Calculated properties

Compound; Case; Functional; Remark; Result
CH3CH(CH3)O* → CH3CHCH3* + O* on the Si/Ti-terminated C54-TiSi2(131) surface (lattice parameters a < b < c); -; RPBE//rev-vdW-DF2; -; barrier height from the adsorbed reactant to the transition state 1.34 eV
F-43m phase of SiGe with V-for-Ge substitution at 6.25% of the Ge positions (doping level 1.5×10²¹ cm⁻³); ordered alloy phase, periodic dopants in the neutral charge state, undoped r2SCAN lattice vectors, spin-orbit effects omitted; DFT (r2SCAN); the same calculation in HSE06 missed its lab check; "computed change in E_g on adding as many holes to the undoped host in jellium 0.032 eV; optical effective mass m*_opt of the dopant-free host with as many holes and a uniform neutralizing background 0.349 mₑ; unscreened plasmon energy of the undoped host at matched hole density in a homogeneous neutralizing background 2.41 eV"
gaseous SbCl3(NHMe2); name: trichloro(dimethylamine)antimony; ωB97M-V without VV10//ωB97X-D3(BJ); not checked against measurements; average static electronic dipole polarizability 18.5 Å³
a bilayer of GaSe-type Ga2SeTe (Te-Ga-Ga-Se from the bottom) on SnSe2 in AbC AccA stacking; sites lettered from the bottom, anions in capitals, strained to a common lattice; optB86b-vdW; "not checked against measurements; rough, as the gap is nearly or fully closed"; "electrostatic potential step Δφ across the slab (vacuum above minus below) 71.7 mV; interlayer C-mode frequency (rigid-layer approximation) 15.9 1/cm; out-of-plane rigid-layer mode frequency 25.3 1/cm"
WF6 on the (101) surface of α-cristobalite SiO2 carrying 4.9 Cl atoms per nm²; intact molecule, surface coverage 0.61 nm^-2; ωB97M-V//r²SCAN+rVV10; not checked against measurements; adsorption energy, negative when adsorption is favourable -0.30 eV
Cl on O's site in amorphous In-Ga-Zn oxide (In:Ga:Zn = 5:1:6); charge +1, as a chloride ion, with Cl bonded to In at 2.59 Å, In at 2.78 Å, In at 2.78 Å, In at 2.89 Å, In at 3.00 Å; DFT (r2SCAN); a learned potential made the glass; "highest harmonic wavenumber of the defect with the host atoms frozen 253 1/cm; QTAIM charge of that Cl atom -0.69 e"
bare Mo(110); band of the antisymmetric C-H stretch of CH3 bonded to O (2 modes per cell) at the reacting site before the step OMe* + H* → MeOH (earlier: MeOH dissociates at a bond to H), 1.1 nm² cell; rev-vdW-DF2; -; mean bond length ⟨r⟩ of the stretching bonds 1.102 Å
β-Si3N4(10-10) slab capped with 4.5 NH2/nm² and 4.5 NH/nm²; etch step (*N)3SiF + HCl(g) → (*N)2SiClF + *NH (HCl breaking the Si-N back bond), cell area 1.32 nm²; transition-state theory on RPBE//r²SCAN+rVV10; "r2SCAN+rVV10 missed its lab check on barriers; a higher saddle may lie on the way"; "common logarithm of the rate in s⁻¹ per empty site for crossing the barrier from the gas at 1 Torr and 250 °C -11.5; common logarithm of the rate in s⁻¹ per empty site for crossing the barrier from the gas at 1 Torr and 600 °C -6.0"